Computed values

With r²SCAN + Boltzmann transport with a constant relaxation time, we obtain for filled skutterudite LaOs4P12 in Im-3 (r2SCAN structure) (remark: this method missed its lab check on Hall coefficients for a constant mean free path) an ordinary Hall coefficient R0 in the weak-field limit at 295 K (negative for electron-like carriers) of 14.9 ×10⁻¹⁰ m³/C. With PBEsol + Boltzmann transport with a constant relaxation time, we obtain for BaGeZn in P6₃/mmc (r2SCAN structure) (remark: the same calculation in r2SCAN missed its lab check on Hall coefficients for a constant mean free path; the mean Hall coefficient's sign depends on the scattering that is assumed; so anisotropic that a polycrystal's value can lie far from the mean) an ordinary Hall coefficient for B ∥ a and ωcτ ≪ 1 at 295 K (RH < 0 for electrons) of -8.15 ×10⁻¹⁰ m³/C, a low-field ordinary Hall coefficient RH at 295 K for B ∥ c of 58.0 ×10⁻¹⁰ m³/C and a direction-averaged initial slope dρ_H/dB of the ordinary Hall resistivity at 295 K (negative if electron-like) of 13.9 ×10⁻¹⁰ m³/C. With PBEsol + Boltzmann transport with a constant relaxation time, we obtain for AgSb₃Zr₅ in P6₃/mcm (r2SCAN structure) (remark: the same calculation in r2SCAN missed its lab check on Hall coefficients for a constant mean free path; so anisotropic that a polycrystal's value can lie far from the mean) an ordinary Hall coefficient for B ∥ a and ωcτ ≪ 1 at 295 K (RH < 0 for electrons) of -3.53 ×10⁻¹⁰ m³/C, a low-field ordinary Hall coefficient RH at 295 K for B ∥ c of -22.9 ×10⁻¹⁰ m³/C and a direction-averaged initial slope dρ_H/dB of the ordinary Hall resistivity at 295 K (negative if electron-like) of -10.0 ×10⁻¹⁰ m³/C. Calculations on AsLaNiO in P4/nmm (r2SCAN structure) with LAK + Boltzmann transport with a constant relaxation time (remark: the same calculation in r2SCAN missed its lab check on Hall coefficients for a constant mean free path; the mean Hall coefficient's sign depends on the scattering that is assumed; so anisotropic that a polycrystal's value can lie far from the mean; numerically unsure, as it hardly conducts in one direction) yield an ordinary Hall coefficient for B ∥ a and ωcτ ≪ 1 at 295 K (RH < 0 for electrons) of -3.44 ×10⁻¹⁰ m³/C, a low-field ordinary Hall coefficient RH at 295 K for B ∥ c of -1.21 ×10⁻¹⁰ m³/C and a direction-averaged initial slope dρ_H/dB of the ordinary Hall resistivity at 295 K (negative if electron-like) of -2.70 ×10⁻¹⁰ m³/C. With PBEsol + Boltzmann transport with a constant relaxation time, we obtain for CuSe₂ in Pa3̄ (r2SCAN structure) (remark: the same calculation in r2SCAN missed its lab check on Hall coefficients for a constant mean free path) an ordinary Hall coefficient R0 in the weak-field limit at 295 K (negative for electron-like carriers) of 3.21 ×10⁻¹⁰ m³/C. With r²SCAN + spin-orbit coupling + Boltzmann transport with a constant mean free path, we obtain for B₂LuOs in Pnma (r2SCAN structure, axes b < a < c) (remark: the same calculation in r2SCAN missed its lab check; a component's sign depends on the scattering that is assumed) an ordinary Hall coefficient for B ∥ a and ωcτ ≪ 1 at 295 K (RH < 0 for electrons) of -17.8 ×10⁻¹⁰ m³/C, a low-field ordinary Hall constant at 295 K for a field applied along the b direction (positive if hole-like) of 12.3 ×10⁻¹⁰ m³/C, a low-field ordinary Hall coefficient RH at 295 K for B ∥ c of -1.33 ×10⁻¹⁰ m³/C and a direction-averaged initial slope dρ_H/dB of the ordinary Hall resistivity at 295 K (negative if electron-like) of -2.30 ×10⁻¹⁰ m³/C. With r²SCAN + Boltzmann transport with a constant relaxation time, we obtain for CsCl-type RuSi in Pm3̄m (r2SCAN structure) (remark: this method missed its lab check on Hall coefficients for a constant mean free path; the mean Hall coefficient's sign depends on the scattering that is assumed) an ordinary Hall coefficient R0 in the weak-field limit at 295 K (negative for electron-like carriers) of -1.28 ×10⁻¹⁰ m³/C. Calculations on Hf2Be17 in R-3m (r2SCAN structure) with r²SCAN + spin-orbit coupling + Boltzmann transport with a constant relaxation time (remark: the same calculation in r2SCAN missed its lab check on Hall coefficients for a constant mean free path) yield an ordinary Hall coefficient for B ∥ a and ωcτ ≪ 1 at 295 K (RH < 0 for electrons) of 2.92 ×10⁻¹⁰ m³/C, a low-field ordinary Hall coefficient RH at 295 K for B ∥ c of 1.81 ×10⁻¹⁰ m³/C and a direction-averaged initial slope dρ_H/dB of the ordinary Hall resistivity at 295 K (negative if electron-like) of 2.55 ×10⁻¹⁰ m³/C. Calculations on LuNi2 Laves phase in Fd-3m (r2SCAN structure) with PBEsol + Boltzmann transport with a constant relaxation time (remark: the same calculation in r2SCAN missed its lab check on Hall coefficients for a constant mean free path) yield an ordinary Hall coefficient R0 in the weak-field limit at 295 K (negative for electron-like carriers) of 3.15 ×10⁻¹⁰ m³/C. Calculations on YCu in Pm-3m (r2SCAN structure) with r²SCAN + spin-orbit coupling + Boltzmann transport with a constant mean free path (remark: the same calculation in r2SCAN missed its lab check) yield an ordinary Hall coefficient R0 in the weak-field limit at 295 K (negative for electron-like carriers) of 1.18 ×10⁻¹⁰ m³/C. With LAK + Boltzmann transport with a constant relaxation time, we obtain for Au₅K₃Tl in Imma (r2SCAN structure, axes a < c < b) (remark: the same calculation in r2SCAN missed its lab check on Hall coefficients for a constant mean free path) an ordinary Hall coefficient for B ∥ a and ωcτ ≪ 1 at 295 K (RH < 0 for electrons) of -21.5 ×10⁻¹⁰ m³/C, a low-field ordinary Hall constant at 295 K for a field applied along the b direction (positive if hole-like) of -13.4 ×10⁻¹⁰ m³/C, a low-field ordinary Hall coefficient RH at 295 K for B ∥ c of -2.37 ×10⁻¹⁰ m³/C and a direction-averaged initial slope dρ_H/dB of the ordinary Hall resistivity at 295 K (negative if electron-like) of -12.4 ×10⁻¹⁰ m³/C. Calculations on MnP-type WP in Pnma (r2SCAN structure, axes b < a < c) with PBEsol + Boltzmann transport with a constant mean free path (remark: the same calculation in r2SCAN missed its lab check; so anisotropic that a polycrystal's value can lie far from the mean) yield an ordinary Hall coefficient for B ∥ a and ωcτ ≪ 1 at 295 K (RH < 0 for electrons) of -2.69 ×10⁻¹⁰ m³/C, a low-field ordinary Hall constant at 295 K for a field applied along the b direction (positive if hole-like) of -6.91 ×10⁻¹⁰ m³/C, a low-field ordinary Hall coefficient RH at 295 K for B ∥ c of 2.48 ×10⁻¹⁰ m³/C and a direction-averaged initial slope dρ_H/dB of the ordinary Hall resistivity at 295 K (negative if electron-like) of -2.37 ×10⁻¹⁰ m³/C. With PBEsol + Boltzmann transport with a constant relaxation time, we obtain for Ta6S in P-1 (r2SCAN structure, axes a < c < b) (remark: the same calculation in r2SCAN missed its lab check on Hall coefficients for a constant mean free path; the mean Hall coefficient's sign depends on the scattering that is assumed) a direction-averaged initial slope dρ_H/dB of the ordinary Hall resistivity at 295 K (negative if electron-like) of -4.12 ×10⁻¹⁰ m³/C. With r²SCAN + Boltzmann transport with a constant relaxation time, we obtain for KNb₄O₆ in P4/mmm (r2SCAN structure) (remark: this method missed its lab check on Hall coefficients for a constant mean free path) an ordinary Hall coefficient for B ∥ a and ωcτ ≪ 1 at 295 K (RH < 0 for electrons) of 1.16 ×10⁻¹⁰ m³/C, a low-field ordinary Hall coefficient RH at 295 K for B ∥ c of 2.98 ×10⁻¹⁰ m³/C and a direction-averaged initial slope dρ_H/dB of the ordinary Hall resistivity at 295 K (negative if electron-like) of 1.77 ×10⁻¹⁰ m³/C. Calculations on Fe3Al2Si4 in Cmcm (r2SCAN structure, axes a < c < b) with LAK + Boltzmann transport with a constant relaxation time (remark: the same calculation in r2SCAN missed its lab check on Hall coefficients for a constant mean free path; so anisotropic that a polycrystal's value can lie far from the mean; numerically unsure, as it hardly conducts in one direction) yield an ordinary Hall coefficient for B ∥ a and ωcτ ≪ 1 at 295 K (RH < 0 for electrons) of 46.9 ×10⁻¹⁰ m³/C, a low-field ordinary Hall constant at 295 K for a field applied along the b direction (positive if hole-like) of 5.29 ×10⁻¹⁰ m³/C, a low-field ordinary Hall coefficient RH at 295 K for B ∥ c of 5.79 ×10⁻¹⁰ m³/C and a direction-averaged initial slope dρ_H/dB of the ordinary Hall resistivity at 295 K (negative if electron-like) of 19.3 ×10⁻¹⁰ m³/C. Calculations on B₄NiY in I4/mmm (r2SCAN structure) with r²SCAN + spin-orbit coupling + Boltzmann transport with a constant mean free path (remark: the same calculation in r2SCAN missed its lab check; a component's sign depends on the scattering that is assumed) yield an ordinary Hall coefficient for B ∥ a and ωcτ ≪ 1 at 295 K (RH < 0 for electrons) of -1.16 ×10⁻¹⁰ m³/C, a low-field ordinary Hall coefficient RH at 295 K for B ∥ c of -9.76 ×10⁻¹⁰ m³/C and a direction-averaged initial slope dρ_H/dB of the ordinary Hall resistivity at 295 K (negative if electron-like) of -4.02 ×10⁻¹⁰ m³/C. With LAK + Boltzmann transport with a constant mean free path, we obtain for BaZn2 in C2/c (r2SCAN structure, axes c < b < a) (remark: the same calculation in r2SCAN missed its lab check; in the main functional it relaxed into a higher symmetry; the mean Hall coefficient's sign depends on the scattering that is assumed) a direction-averaged initial slope dρ_H/dB of the ordinary Hall resistivity at 295 K (negative if electron-like) of -4.62 ×10⁻¹⁰ m³/C. With HSE06 + Boltzmann transport with a constant relaxation time, we obtain for Ga₅Mg₂ in I4/mmm (r2SCAN structure) (remark: the same calculation in r2SCAN missed its lab check on Hall coefficients for a constant mean free path; a component's sign depends on the scattering that is assumed) an ordinary Hall coefficient for B ∥ a and ωcτ ≪ 1 at 295 K (RH < 0 for electrons) of 5.25 ×10⁻¹⁰ m³/C, a low-field ordinary Hall coefficient RH at 295 K for B ∥ c of 1.42 ×10⁻¹⁰ m³/C and a direction-averaged initial slope dρ_H/dB of the ordinary Hall resistivity at 295 K (negative if electron-like) of 3.98 ×10⁻¹⁰ m³/C. With PBEsol + Boltzmann transport with a constant relaxation time, we obtain for La2Zn3Ge6 in Cmcm (r2SCAN structure, axes c < a < b) (remark: the same calculation in r2SCAN missed its lab check on Hall coefficients for a constant mean free path; so anisotropic that a polycrystal's value can lie far from the mean) an ordinary Hall coefficient for B ∥ a and ωcτ ≪ 1 at 295 K (RH < 0 for electrons) of -5.96 ×10⁻¹⁰ m³/C, a low-field ordinary Hall constant at 295 K for a field applied along the b direction (positive if hole-like) of 8.09 ×10⁻¹⁰ m³/C, a low-field ordinary Hall coefficient RH at 295 K for B ∥ c of -17.3 ×10⁻¹⁰ m³/C and a direction-averaged initial slope dρ_H/dB of the ordinary Hall resistivity at 295 K (negative if electron-like) of -5.06 ×10⁻¹⁰ m³/C. With r²SCAN + Boltzmann transport with a constant relaxation time, we obtain for AlB2-type HfB2 in P6/mmm (r2SCAN structure) (remark: this method missed its lab check on Hall coefficients for a constant mean free path) an ordinary Hall coefficient for B ∥ a and ωcτ ≪ 1 at 295 K (RH < 0 for electrons) of -20.1 ×10⁻¹⁰ m³/C, a low-field ordinary Hall coefficient RH at 295 K for B ∥ c of -11.7 ×10⁻¹⁰ m³/C and a direction-averaged initial slope dρ_H/dB of the ordinary Hall resistivity at 295 K (negative if electron-like) of -17.3 ×10⁻¹⁰ m³/C. With r²SCAN + spin-orbit coupling + Boltzmann transport with a constant relaxation time, we obtain for BaGe₃Rh in I4mm (r2SCAN structure) (remark: the same calculation in r2SCAN missed its lab check on Hall coefficients for a constant mean free path; a component's sign depends on the scattering that is assumed) an ordinary Hall coefficient for B ∥ a and ωcτ ≪ 1 at 295 K (RH < 0 for electrons) of 2.52 ×10⁻¹⁰ m³/C, a low-field ordinary Hall coefficient RH at 295 K for B ∥ c of 3.17 ×10⁻¹⁰ m³/C and a direction-averaged initial slope dρ_H/dB of the ordinary Hall resistivity at 295 K (negative if electron-like) of 2.73 ×10⁻¹⁰ m³/C. With r²SCAN + Boltzmann transport with a constant relaxation time, we obtain for Nb₄Si₅V₂ in Ibam (r2SCAN structure, axes c < a < b) (remark: this method missed its lab check on Hall coefficients for a constant mean free path; a component's sign depends on the scattering that is assumed) an ordinary Hall coefficient for B ∥ a and ωcτ ≪ 1 at 295 K (RH < 0 for electrons) of -4.90 ×10⁻¹⁰ m³/C, a low-field ordinary Hall constant at 295 K for a field applied along the b direction (positive if hole-like) of -3.61 ×10⁻¹⁰ m³/C, a low-field ordinary Hall coefficient RH at 295 K for B ∥ c of -1.18 ×10⁻¹⁰ m³/C and a direction-averaged initial slope dρ_H/dB of the ordinary Hall resistivity at 295 K (negative if electron-like) of -3.23 ×10⁻¹⁰ m³/C. Calculations on Al₃La₅Ni₂ in Cmcm (r2SCAN structure, axes b < c < a) with HSE06 + Boltzmann transport with a constant mean free path (remark: the same calculation in r2SCAN missed its lab check; the mean Hall coefficient's sign depends on the scattering that is assumed) yield an ordinary Hall coefficient for B ∥ a and ωcτ ≪ 1 at 295 K (RH < 0 for electrons) of 3.27 ×10⁻¹⁰ m³/C, a low-field ordinary Hall constant at 295 K for a field applied along the b direction (positive if hole-like) of -1.27 ×10⁻¹⁰ m³/C, a low-field ordinary Hall coefficient RH at 295 K for B ∥ c of 7.75 ×10⁻¹⁰ m³/C and a direction-averaged initial slope dρ_H/dB of the ordinary Hall resistivity at 295 K (negative if electron-like) of 3.25 ×10⁻¹⁰ m³/C. Calculations on CGaV₂ MAX phase (r2SCAN structure) with r²SCAN + spin-orbit coupling + Boltzmann transport with a constant relaxation time (remark: the same calculation in r2SCAN missed its lab check on Hall coefficients for a constant mean free path) yield an ordinary Hall coefficient for B ∥ a and ωcτ ≪ 1 at 295 K (RH < 0 for electrons) of -3.35 ×10⁻¹⁰ m³/C, a low-field ordinary Hall coefficient RH at 295 K for B ∥ c of 0.093 ×10⁻¹⁰ m³/C and a direction-averaged initial slope dρ_H/dB of the ordinary Hall resistivity at 295 K (negative if electron-like) of -2.20 ×10⁻¹⁰ m³/C. Calculations on SrNi2Ge2 in I4/mmm (r2SCAN structure) with LAK + Boltzmann transport with a constant mean free path (remark: the same calculation in r2SCAN missed its lab check) yield an ordinary Hall coefficient for B ∥ a and ωcτ ≪ 1 at 295 K (RH < 0 for electrons) of 0.103 ×10⁻¹⁰ m³/C, a low-field ordinary Hall coefficient RH at 295 K for B ∥ c of 0.553 ×10⁻¹⁰ m³/C and a direction-averaged initial slope dρ_H/dB of the ordinary Hall resistivity at 295 K (negative if electron-like) of 0.253 ×10⁻¹⁰ m³/C. Calculations on Br₂La₂P in P3̄m1 (r2SCAN structure) with HSE06 + Boltzmann transport with a constant mean free path (remark: the same calculation in r2SCAN missed its lab check; without dispersion, so weakly bound layers or chains may lie too far apart; so anisotropic that a polycrystal's value can lie far from the mean; numerically unsure, as it hardly conducts in one direction) yield an ordinary Hall coefficient for B ∥ a and ωcτ ≪ 1 at 295 K (RH < 0 for electrons) of -4.52 ×10⁻¹⁰ m³/C, a low-field ordinary Hall coefficient RH at 295 K for B ∥ c of -9.05 ×10⁻¹⁰ m³/C and a direction-averaged initial slope dρ_H/dB of the ordinary Hall resistivity at 295 K (negative if electron-like) of -6.03 ×10⁻¹⁰ m³/C. Calculations on Sc3RuC4 in C2/m (r2SCAN structure, axes b < c < a) with r²SCAN + Boltzmann transport with a constant relaxation time (remark: this method missed its lab check on Hall coefficients for a constant mean free path; the mean Hall coefficient's sign depends on the scattering that is assumed; so anisotropic that a polycrystal's value can lie far from the mean) yield a direction-averaged initial slope dρ_H/dB of the ordinary Hall resistivity at 295 K (negative if electron-like) of 4.35 ×10⁻¹⁰ m³/C. Calculations on GeIrLa in I4₁md (r2SCAN structure) with r²SCAN + spin-orbit coupling + Boltzmann transport with a constant mean free path (remark: the same calculation in r2SCAN missed its lab check) yield an ordinary Hall coefficient for B ∥ a and ωcτ ≪ 1 at 295 K (RH < 0 for electrons) of 6.70 ×10⁻¹⁰ m³/C, a low-field ordinary Hall coefficient RH at 295 K for B ∥ c of 0.402 ×10⁻¹⁰ m³/C and a direction-averaged initial slope dρ_H/dB of the ordinary Hall resistivity at 295 K (negative if electron-like) of 4.60 ×10⁻¹⁰ m³/C. With r²SCAN + spin-orbit coupling + Boltzmann transport with a constant relaxation time, we obtain for MgZn2-type BaMg₂ (r2SCAN structure) (remark: the same calculation in r2SCAN missed its lab check on Hall coefficients for a constant mean free path; so anisotropic that a polycrystal's value can lie far from the mean) an ordinary Hall coefficient for B ∥ a and ωcτ ≪ 1 at 295 K (RH < 0 for electrons) of 5.63 ×10⁻¹⁰ m³/C, a low-field ordinary Hall coefficient RH at 295 K for B ∥ c of 4.63 ×10⁻¹⁰ m³/C and a direction-averaged initial slope dρ_H/dB of the ordinary Hall resistivity at 295 K (negative if electron-like) of 5.30 ×10⁻¹⁰ m³/C. Calculations on ScNiGa2 in Cmcm (r2SCAN structure, axes a < c < b) with PBEsol + Boltzmann transport with a constant relaxation time (remark: the same calculation in r2SCAN missed its lab check on Hall coefficients for a constant mean free path) yield an ordinary Hall coefficient for B ∥ a and ωcτ ≪ 1 at 295 K (RH < 0 for electrons) of 0.125 ×10⁻¹⁰ m³/C, a low-field ordinary Hall constant at 295 K for a field applied along the b direction (positive if hole-like) of 4.89 ×10⁻¹⁰ m³/C, a low-field ordinary Hall coefficient RH at 295 K for B ∥ c of 3.50 ×10⁻¹⁰ m³/C and a direction-averaged initial slope dρ_H/dB of the ordinary Hall resistivity at 295 K (negative if electron-like) of 2.84 ×10⁻¹⁰ m³/C. With PBEsol + Boltzmann transport with a constant mean free path, we obtain for As₂BaCu₆ in P4/mmm (r2SCAN structure) (remark: the same calculation in r2SCAN missed its lab check) an ordinary Hall coefficient for B ∥ a and ωcτ ≪ 1 at 295 K (RH < 0 for electrons) of 4.98 ×10⁻¹⁰ m³/C, a low-field ordinary Hall coefficient RH at 295 K for B ∥ c of -1.64 ×10⁻¹⁰ m³/C and a direction-averaged initial slope dρ_H/dB of the ordinary Hall resistivity at 295 K (negative if electron-like) of 2.77 ×10⁻¹⁰ m³/C. Calculations on CaGe₂Ni in Cmcm (r2SCAN structure, axes c < a < b) with LAK + Boltzmann transport with a constant mean free path (remark: the same calculation in r2SCAN missed its lab check; a component's sign depends on the scattering that is assumed) yield an ordinary Hall coefficient for B ∥ a and ωcτ ≪ 1 at 295 K (RH < 0 for electrons) of 2.59 ×10⁻¹⁰ m³/C, a low-field ordinary Hall constant at 295 K for a field applied along the b direction (positive if hole-like) of 0.103 ×10⁻¹⁰ m³/C, a low-field ordinary Hall coefficient RH at 295 K for B ∥ c of 1.69 ×10⁻¹⁰ m³/C and a direction-averaged initial slope dρ_H/dB of the ordinary Hall resistivity at 295 K (negative if electron-like) of 1.46 ×10⁻¹⁰ m³/C.